First-principles data

crystal  symmetry  system  method  remark  substitutional energy [eV]
LiZn₂AlO₄  No. 121  Si incorporated on the Al sublattice, 1 of 5 replaced  PBEsol  doubtful  1.1
orthorhombic CaTiO₃  -  Co incorporated on the Ca sublattice, 1 of 8 replaced  r²SCAN  doubtful: it includes the strain energy of another functional's geometry  5.5
MoN  P31c  As substituting for Mo (site 1 of 2), 1 in 24  AM05  doubtful: it includes the strain energy of another functional's geometry  4.5
YB₄  No. 127  Bi incorporated on the Y sublattice, 1 of 8 replaced  HSE06  -  5.8
CrB-type MnB  -  Be incorporated on the Mn sublattice, 1 of 12 replaced  PBEsol  -  1.1
PdAl₂  No. 225  Ru incorporated on the Al sublattice, 1 of 32 replaced  HSE06  doubtful  2.4
RhCo₃Sb₁₂  No. 148  Bi incorporated on the Sb sublattice (next to 1 Co, 1 Rh and 2 Sb), 1 of 24 replaced  HSE06  -  0.5
Cs₃Bi₂Br₉  No. 164  Cl incorporated on the Br sublattice (next to 1 Bi), 1 of 18 replaced  vdW-DF  -  -0.3
ilmenite-type ZnTiO₃  -  Mg incorporated on the Ti sublattice, 1 of 8 replaced  optB86b-vdW  doubtful: it includes the strain energy of another functional's geometry  5.8
HfTiGe₂O₈  No. 6  N incorporated on the O sublattice (site 7 of 8), 1 of 32 replaced  r²SCAN  -  4.5
AgCu₂PS₄  No. 31  Ca incorporated on the Ag sublattice, 1 of 4 replaced  vdW-DF2  doubtful: it includes the strain energy of another functional's geometry  -2.9
Sn2S3Te  P3m1  Se substituting for S (site 3 of 6), 1 in 18  mBEEF  doubtful: it includes the strain energy of another functional's geometry  0.1
PdSnSe3  -  Bi substituting for Se (next to 3 Pd) in a sheet, 1 in 12  LDA  doubtful: it includes the strain energy of another functional's geometry  0.5
Li₂Ba₂SbBi  No. 187  Se incorporated on the Bi sublattice, 1 of 4 replaced  WC  doubtful: it includes the strain energy of another functional's geometry  -1.0
1T-VS₂  No. 164  Sn incorporated on the S sublattice, 1 of 18 replaced  r²SCAN  doubtful: it includes the strain energy of another functional's geometry  0.6
HP3-SiS₂  -  Bi incorporated on the Si sublattice, 1 of 16 replaced  r2SCAN+D4  -  2.9
Ta₅B₂Si  No. 69  Ge incorporated on the Si sublattice, 1 of 4 replaced  WC  doubtful: it includes the strain energy of another functional's geometry  0.7
Zr₃TiSeTe₇  No. 156  Bi incorporated on the Te sublattice (site 6 of 7), 1 of 21 replaced  MACE-MPA-0 (machine-learned potential)  doubtful: it includes the strain energy of another functional's geometry  1.5
Zr2PtSi2  P4/mbm  Cu substituting for Pt, 1 in 6  r2SCAN+SOC  -  2.0
K₆InTe₄Cl  No. 186  I incorporated on the Te sublattice (4-fold site), 1 of 8 replaced  r²SCAN  -  0.3
Cr3Mn3Te8  R-3m  Fe substituting for Mn (6-fold site), 1 in 6  r2SCAN+rVV10  -  1.4
Sb₄O₅Cl₂  No. 14  F incorporated on the Cl sublattice, 1 of 8 replaced  HSE06  -  -1.6
RuPt₁₂Pd₃  No. 123  Ga incorporated on the Pt sublattice (site 3 of 5), 1 of 24 replaced  AM05  doubtful: it includes the strain energy of another functional's geometry  -1.7
L12 TaRh₃  -  Nb incorporated on the Rh sublattice, 1 of 24 replaced  PBEsol  -  1.0
TiTaAlC  P-6m2  N substituting for C, 1 in 8  PBEsol  -  -1.5
Sr₃Ga₂As₄  No. 12  Cd incorporated on the Ga sublattice, 1 of 6 replaced  SevenNet-0 (machine-learned potential)  -  0.3
NbRu₂Al  No. 225  vanadium incorporated on the Nb sublattice, 1 of 8 replaced  HSE06  -  0.2
Mg14ZrAl  Amm2  Au substituting for Mg (site 5 of 7), 1 in 28  HSE06  -  -1.2
MgZnO₂  No. 65  N incorporated on the O sublattice (site 3 of 4), 1 of 12 replaced  r²SCAN  -  5.1
Co2HfSi2  I4/mmm  Ge substituting for Co, 1 in 10  PBEsol  -  2.5
Ga₇AlSe₆S₂  No. 156  Te incorporated on the S sublattice (next to 3 Ga), 1 of 6 replaced  r2SCAN+D4  -  0.8
LiBr  F-43m  I substituting for Br, 1 in 27  r2SCAN+D3(BJ)-ATM  -  0.7